1. bare CoSi2(111), ending in a Si-Co-Si trilayer, surface Co atom (bonded to H and 7 Si; 0.6 Å below the adsorbate-free surface's top heavy atom) beside reacted AlH3(NMe3) (split into C3H11AlN (on Co and Si) and H (on Co)), coverage 0.91 per nm²: RPBE ΔSCF on r2SCAN+rVV10 geometries (remark: its lab check passed, but had no case like this; other products may be lower) Co 2p3/2 core-level shift with respect to the substrate line -0.07 eV
2. reaction Hf(N(CH3)2)2(NH2)* → Hf(N(CH3)2)(NH2)* + N(CH3)2* on Hf/N-terminated HfN(100): r2SCAN+rVV10//rev-vdW-DF2 (remark: the same calculation in rev-vdW-DF2 missed its lab check; the program warned about an electronic state) E_TS − E_IS, with the adsorbed reactant as initial state 0.91 eV
3. AlN, vacancy–H complex (V_Al–H_i), charge -1, spin 1/2, about Cs symmetry, nucleus: N with 3 Al at 1.80 to 1.82 Å, 3.36 Å from the atom with the most spin, mean of 2 alike: hybrid DFT (HSE06) isotropic hyperfine parameter A_iso of ¹⁴N 4.88 MHz, nitrogen-14 anisotropic hyperfine parameter (A∥ − a)/2 2.49 MHz, ∫(ρ↑ − ρ↓) dV over the atom's Voronoi cell 0.048 electrons, s-projected spin magnetization within the atom's PAW sphere 0.002 electrons, PAW-sphere p spin population of the atom 0.034 electrons
4. gaseous NbF5, name: niobium pentafluoride: binary-encounter-Bethe (BEB) theory on Hartree-Fock orbitals with an ωB97M-V threshold (remark: not checked against measurements; Hartree-Fock's electronic state may differ from DFT's) σ_ion (total, electron impact, 500 eV) 5.10 Å², σ_ion (total, electron impact, 1000 eV) 3.29 Å²
5. amorphous InGaZnO4 of low density (5.53 g/cm³), O atom (bonded to 1 Ga and 3 Zn; 2.33 Å from the defect) at an O vacancy (charge 0; the missing O was bonded to 2 Ga and 3 Zn; nearest metals Zn at 1.7 Å, Ga at 1.7 Å, Ga at 2.3 Å, Zn at 2.4 Å and Zn at 2.5 Å): HSE06 on r2SCAN geometries (remark: such values missed their lab check; a learned potential made the glass) C_Q (e²qQ/h) of ¹⁷O -2.08 MHz
6. the gas-phase dissociative ionization e⁻ + HNiPr2 → CH3CHNHCH(CH3)2⁺ + CH3 + 2 e⁻, parent molecule: diisopropylamine: PBE0-D3(BJ)//ωB97X-D3(BJ) thermochemical onset at 0 K 8.44 eV
7. bulk NiCl2 (R-3m), etch reaction NiCl2(s) + 2 H(Me2amd)(g) → Ni(Me2amd)2(g) + 2 HCl(g) (Me2amd = N,N'-dimethylacetamidinate): HSE06-D3(BJ)//r2SCAN+rVV10 (remark: only r2SCAN+rVV10 has a lab check's verdict) overall reaction energy per removed atom 3.13 eV
8. ordered Hf0.5Zr0.5O2 (Cmmm), H interstitial (H_i): r2SCAN with HSE06 band edges (remark: a lower state may be missing; the carriers may be the host's own; the host's gap may be too narrow; the carriers probably lie mostly on the host's atoms) charge-state transition level (+/-) referenced to the VBM 3.97 eV, charge-state transition level (+/-) under the CBM 1.33 eV
9. O vacancy in the vicinity of the a-In3GaZn2O8/a-Al2O3 interface, 2.1 Å into the amorphous Al2O3 from interface 2, total charge +2, reaction: H in the O vacancy + H on a nearby anion → the vacancy + H2: HISS (remark: one path at one site in one model; not checked against measurements) backward barrier 0.91 eV
10. antipolar orthorhombic (Pbca) Hf0.5Zr0.5O2 with Y on 6.25% of the cation sites, Sc on 6.25% of the cation sites and compensating vacancies on 3.12% of the O sites, stress-free, one quasi-random Hf14Zr14Y2Sc2O62 cell: r2SCAN+rVV10 V per cation 33.63 Å^3
11. Ru(CH3C(O)CHC(CH2)O)(acac)(CO)2 adsorbed on Ru(10-15), acac: acetylacetonate: rev-vdW-DF2 (remark: this method missed its lab check) E_f (vs. Ru(s), CH4(g), H2O(g), H2(g)) 9.49 eV
12. an O vacancy with 2 N in place of 2 O beside it near the interface of amorphous SiO2 on amorphous InGaZnO4, 1.2 Å into the amorphous InGaZnO4 from interface 2: hybrid DFT (HSE06) (remark: one site in one model; this method missed its lab check) 14N isotropic hyperfine interaction at the main spin-bearing atom, charge state +1 34.6 MHz